Calculated properties

cubic Y2O3 (Ia-3), Zr-F pair (Zr_Y–F_O), minimum-energy configuration at every charge state; HSE06 (remark: the supercell may bias an open shell's anisotropy; not checked against measurements); P_min (q = +1, EF at VBM), lowest principal value of the elastic dipole tensor Pij (P > 0 for expansion): -5.1 eV; P2 (principal elastic dipole components ordered P1 ≤ P2 ≤ P3, positive = expansive), q = +1, EF = E_VBM: -1.5 eV; most positive principal value of the elastic dipole tensor for charge state +1, Fermi level pinned at the VBM (positive for an expansive defect): 0.3 eV